HSE06 on r2SCAN geometries predicts that an O vacancy holding one H (charge 0; as H on metal; the missing O was bonded to 1 Ga and 3 Zn; nearest metals Ga at 1.8 Å, Zn at 2.1 Å, Zn at 2.2 Å, Zn at 3.0 Å and Ga at 3.3 Å) in amorphous Ga-Zn-O with Ga:Zn = 1:2 (remark: not checked against measurements; a learned potential made the glass; this form is never the stable one in HSE06) has a standard deviation of the whole ESR pattern from In, Ga and H hyperfine splittings of 4.1 mT, a standard deviation of the whole ESR pattern from In, Ga and H hyperfine splittings (without the nucleus that adds most) of 2.3 mT and a participation ratio of the spin (as a share of a cell of about 160 atoms) of 0.034.
HSE06 on r2SCAN+rVV10 geometries gives wurtzite AlN with hafnium substituted on 6.25% of cation sites and a compensating cation-vacancy concentration of 2.08% of cation sites ((0001) film, biaxial strain ε = 0%, one quasi-random cation arrangement in an Al₄₄Hf₃N₄₈ cell) (remark: this method missed its lab check) a theoretical band gap (counting any defect levels) of 3.91 eV.
PBEsol (partly with r2SCAN force constants) + T-matrix and Boltzmann transport gives the Cl interstitial (Clᵢ) in 3C-CSi (defect charge +1, concentration 1e20 cm⁻³, carrier-phonon scattering not included) (remark: the same calculation in r2SCAN missed its lab check on dopants that give free carriers; the defect's scattering is probably a little low; may not be converged in the phonon mesh; from a small supercell, whose images affect the defect strongly) a reduction of the lattice thermal conductivity at 300 K of 55 % and an added thermal resistivity at 300 K of 2.5 m K/kW.
B3LYP-D4/C-PCM with 12 explicit outer waters predicts that [Cu(C₆H₆O₇)(H₂O)₃] in aqueous solution (octahedral, doublet, ligand bound by 1 alcohol OH and 2 carboxyl O, protonated at carboxyl O and coordinated alcohol O; ligand, in any protonation state: citrate) has a mean bond length from Cu to the ligand's carboxyl O of 1.988 Å, a mean bond length from Cu to the ligand's alcohol OH of 2.379 Å, a mean bond length from Cu to water of 2.141 Å, a number of hydrogen bonds donated to the outer waters of 6 and a number of hydrogen bonds accepted from the outer waters of 9.
transition-state theory on rev-vdW-DF2//r2SCAN+rVV10 gives the reaction C2H3O2* → C2H3O* + O* at a full inhibitor layer of acetic acid (bound by AcOH → C2H3O2* + ½ H2; 7.4 per nm²) on bare W(110) slab (1.48 nm² periodic slab model) (remark: r2SCAN+rVV10 missed its lab check on layers' densities and losses; faster ways of decomposing weren't searched; the loss may only thin the layer; the product can fall back, so it assumes a further step that takes 1 s; the products may lie far above their lowest places) a log10 of the net rate per site in s⁻¹, ignoring competing reactions (150 °C) of -23.1, a log10 of the net rate per site in s⁻¹, ignoring competing reactions (250 °C) of -18.7, a log10 of the net rate per site in s⁻¹, ignoring competing reactions (350 °C) of -15.7 and a log10 of the net rate per site in s⁻¹, ignoring competing reactions (450 °C) of -13.5.
DFT (r2SCAN) gives LiTaO3 (R3c) (LiNbO3-type structure, in biaxial tension in (10-10), equal strains in the plane, free along its normal) (remark: not checked against measurements; approximate; only a few wavevectors were tested) a true stress at the first instability (an elastic one) of 12.6 GPa and an engineering biaxial strain at the first instability of 5.8 %.
ωB97X-D3(BJ) predicts that the activated complex through which Pt(CH₂CHCH₂)₂ and SiH₂Cl₂ exchange ligands in the gas phase to form Pt(CH₂CHCH₂)Cl and SiH₂ClCH₂CHCH₂ (singlet pathway, elementary step 2 of 2) has a magnitude of the imaginary frequency of 137 cm-1, a Pt-Si distance (additional bond between the two reactants) of 2.35 Å, a Pt-Si Mayer bond order (additional bond between the two reactants) of 0.63 and a total Hirshfeld charge on the first reactant's atoms of 0.40 e.
DFT (r2SCAN) gives a vacancy–Sn defect pair (V_O–Sn_Si) in α-quartz O₂Si (total spin moment of 0 μB in the 0 charge state and 1 μB in the -1 charge state) a mass-weighted displacement ΔQ between the charge states (0/-1) of 5.71 amu^½ Å and a largest displacement of an atom between the charge states (0/-1) of 0.54 Å.
ωB97M-V//r2SCAN+rVV10 gives the etch reaction CuCl(s) + NH3(g) → Cu(NH2)(g) + HCl(g) of bulk solid phase of CuCl (F-43m) (remark: only r2SCAN+rVV10 has a lab check's verdict) an overall reaction energy per atom removed of 3.86 eV.
scalar-relativistic ωB97M-V predicts that an isolated pair of neutral As and Pt atoms (lowest electronic state found, relative to the separate atoms) (remark: not checked against measurements) has an interaction energy (0.35 Å apart) of 8835.0 eV, an interaction energy (0.4 Å apart) of 6057.0 eV, an interaction energy (0.45 Å apart) of 4276.8 eV, an interaction energy (0.5 Å apart) of 3059.0 eV, an interaction energy (0.6 Å apart) of 1600.4 eV and an interaction energy (0.7 Å apart) of 895.7 eV.
PBE0-D3(BJ)//ωB97X-D3(BJ) predicts that the gas-phase dissociative ionization e⁻ + AlMe3(CO) → AlMe2(CO)⁺ + CH3 + 2 e⁻ (remark: not checked against measurements) has a thermochemical threshold energy at 0 K of 9.19 eV.
HSE06 on r2SCAN geometries predicts that an O atom (bonded to 3 In and 2 Zn; to 2 In and 2 Zn without the defect; 2.74 Å from the defect) at an O vacancy holding one H (charge +1; as H on metal; the missing O was bonded to 1 In and 3 Zn; nearest metals Zn at 1.7 Å, In at 2.1 Å, Zn at 2.2 Å, Zn at 2.5 Å and Zn at 3.1 Å) in amorphous In-Zn-O with In:Zn = 1:3 (remark: such values missed their lab check; a learned potential made the glass) has a quadrupole coupling C_Q of ¹⁷O of -2.68 MHz.
r2SCAN+rVV10 predicts that the reaction Si-Si + H2O → Si-OH + H-Si of one molecule with one Si-Si bond in glassy SiO_x at x = 1.5 (Si₄₄O₆₆ structural model) (at one 2.42 Å bond picked for a low transition state and for a low product, with the attacked Si bonded to 2 O and 2 Si, and the leaving Si to 2 O and 2 Si at angles of 102°, 111° and 117° to the bond) (remark: this method missed its lab check on reaction energies; the glass is a bond-switching model) has a free energy of reaction (each gas at 1 bar, 25 °C) of -0.99 eV, a free energy of reaction (each gas at 1 bar, 400 °C) of -0.35 eV and a free energy of reaction (each gas at 1 bar, 900 °C) of 0.46 eV.
HISS predicts that V_Si near the interface of 4H-SiC with SiO₂ on both polar c-plane faces (1.3 Å deep in 4H-SiC from interface 2, SiO₂ on the (0001̄) C face, 4-fold C-coordinated site) (remark: one site in one model; one charge is only metastable; the defect moves or rebonds away from this site; the same calculation in HSE06 missed its lab check) has a transition level above valence band of 4H-SiC (-1/-2) of 3.97 eV.
DD-r2SCAN predicts that a vacancy–N defect pair (V_O–N_O) in α-Al₂O₃ (R3̄c, rhombohedral) (lowest-energy configuration for each charge state) (remark: the supercell may bias an open shell's anisotropy; not checked against measurements) has a slope of the formation energy with tensile biaxial strain in the (001) plane (charge 0) of -64 meV/%, a slope of the formation energy with tensile strain under uniaxial stress along [100] (charge 0, minimum over orientations) of -41 meV/% and a slope of the formation energy with tensile strain under uniaxial stress along [100] (charge 0, maximum over orientations) of 5 meV/%.
hybrid DFT (HSE06) predicts that an N3≡Al• dangling bond near the Si₃N₄/polar Al₀.₂₅Ga₀.₇₅N interfaces (0.7 Å deep in Al₀.₂₅Ga₀.₇₅N, measured from interface 1, its cation face (0001) adjoining Si₃N₄) (remark: one site in one model; shallow levels aren't counted) has a stable charge with the Fermi level at the VBM of Al0.25Ga0.75N of 1 e and a stable charge with the Fermi level at the CBM of Al0.25Ga0.75N of 0.00 e.